Simulation summary

When CaSrRb2As2 in P-4m2 is calculated with DFT (r2SCAN), the calculated band gap Eg is 1.53 eV. We ran HSE06+D3(BJ) on a free-standing 2D crystal of GaInSe2 (two layers, turned 180°, Se over Se) and found that its calculated band gap Eg is 2.06 eV. We ran DFT-PBEsol on La2FeIrPd2Sb4 in P4mm (1 + 1 superlattice) and found that its calculated band gap Eg is 0.00 eV. We ran DFT (r2SCAN) on CrInFBrCl in Pmm2 (2 + 2 superlattice) and found that its calculated band gap Eg is 0.00 eV. When antiperovskite InSc3N in Pm-3m is calculated with mBEEF, the calculated band gap Eg is 0.00 eV. We ran hybrid DFT (HSE06) on ZrScP2 in R-3m and found that its calculated band gap Eg is 0.00 eV. We ran hybrid DFT (HSE06) on AsPTe2S4 in P1 (2 + 2 superlattice) and found that its calculated band gap Eg is 1.63 eV. We ran hybrid DFT (HSE06) on K6OSeS in P3m1 (1 + 1 superlattice) and found that its calculated band gap Eg is 2.90 eV. When Lu2SbBi in R-3m is calculated with hybrid DFT (HSE06), the calculated band gap Eg is 0.00 eV. When Cr4NbHf in F-43m is calculated with DFT (r2SCAN), the calculated band gap Eg is 0.00 eV. We ran DFT (r2SCAN) on B1 InSe and found that its calculated band gap Eg is 0.00 eV. In experiments on InSe (γ, R3m), the band gap is 1.25 eV (single crystal, 298 K, PL peak energy, exfoliated multilayer flake about 20 nm thick, photoluminescence). When chalcopyrite CuBSe2 in I-42d is calculated with hybrid DFT (HSE06), the calculated band gap Eg is 2.41 eV. When Rh2MnY2 in Immm is calculated with BEEF-vdW, the calculated band gap Eg is 0.00 eV. When MgSrBa2Se4 in P2/m is calculated with DFT-PBEsol, the calculated band gap Eg is 1.67 eV. We ran r2SCAN+D3(BJ) on a free-standing 2D crystal of Sb2SSe2 (two layers, turned 180°, Se over Se) and found that its calculated band gap Eg is 0.64 eV. When BiIn2As in P-4m2 is calculated with vdW-DF3-opt1, the calculated band gap Eg is 0.00 eV.